We ran r2SCAN+rVV10 on the band of the Si-B stretch of BH2 bonded to Ge and Si (mixed with the skeletal bend at Ge bonded to B and two Si; motion of the slab's own bonds; one mode per cell) at the reacting site after the step BH3(g) → BH2* + H* (at the two atoms of one dimer (bare Si and bare Ge)) on Si(001)-(2×1) surface terminated with hydrogen except at the reaction site (2.4 nm² cell) (remark: the product may have lower forms) and found that its harmonic wavenumber is 487 cm-1 and its harmonic wavenumber with D in place of H is 463 cm-1.

We ran r²SCAN on a Ga atom (bonded to 4 O; 3.04 Å from the defect) at an O vacancy holding one H (charge -1; as H on metal; the missing O was bonded to 3 In and 1 Ga; nearest metals Zn at 1.4 Å, In at 1.8 Å, In at 2.3 Å, Ga at 3.0 Å and Ga at 3.5 Å) in amorphous InGaZnO4 of low density (5.53 g/cm³) (remark: such values missed their lab check; a learned potential made the glass; metals trap two of the electrons, and in HSE06 such forms are almost never as stable as charge +1; includes a lasting rearrangement of the glass) and found that its quadrupole coupling C_Q of ⁷¹Ga is -7.1 MHz and its field-gradient asymmetry η is 0.52.

When an O atom (bonded to C and Al; accepting an H bond from O; one of 2 alike) of intact adsorbed Al(OMe)3 on α-cristobalite SiO2(101) with 4.9 single silanols per nm² (coverage 0.61 per nm²) is calculated with HSE06 ΔSCF on r2SCAN+rVV10 geometries (remark: its lab check passed, but had no case like this), the core-level O 1s binding energy (from the vacuum level of the adsorbate-free surface, calibrated to one measured line) is 537.01 eV and the core-level O 1s binding-energy shift (relative to the substrate's own line) is -0.94 eV.

When TaH3 adsorbed on Si-terminated TaSi2(10-12) is calculated with rev-vdW-DF2 (remark: the surface itself rearranges), the net Bader charge on the adsorbate is -0.27 e, the work function change on adsorption (one adsorbate per 1.53 nm²) is 0.13 eV and the highest harmonic wavenumber of the adsorbate is 1707 cm-1.